PET-OMAD-S (machine-learned potential) run on Ta2ZrN3 [P-62m, No. 189] finished: formation energy = -1.44 eV/atom